Simulation summary

Q: What does PBEsol on r2SCAN+rVV10 geometries give for a free-standing Hf0.5Zr0.5O2 slab (parent phase: polar orthorhombic Pca21, orientation: (100), cation layers: 4) (2 H2O adsorbed for every 26 Å² of each face, alternately stacked Hf and Zr planes, polar direction parallel to c) (remark: not checked against measurements)?
A: The formation energy relative to monoclinic P21/c bulk and gas-phase H2O at 0 K is -17.9 meV per cation.